Computed values

compound, space group, case, theory, result
orthorhombic Ga₂La₅Ni, Pbam, "(100) face, top layer La, then La and Ga", DFT-r2SCAN, outward relaxation of surface La atoms relative to the slab center 0.06 angstrom
tetragonal AsInPd₅, P4/mmm, "(001) face, top layer a half-occupied layer of As, then 2 Pd", DFT-r2SCAN, outward relaxation of surface As atoms relative to the slab center -0.33 angstrom